- amorphous SiO2 with 4.1 OH per nm², band of the O-H stretch of OH bonded to Hf (one mode per cell) at the reacting site after the step (O)2Hf(NEtMe)2* + H2O → (O)2Hf(NEtMe)(OH)* + HNEtMe (earlier: Hf(NEtMe)4 binds at O-H and loses NEtMe as HNEtMe, then the grafted group loses NEtMe as HNEtMe to another O-H), 1.5 nm² cell: PBEsol (remark: not checked against measurements; one small patch, and a learned potential made the glass; the product may have lower forms; rough, from few k-points) IR band intensity per simulation cell (sum over both field directions parallel to the surface) 3.9 km/mol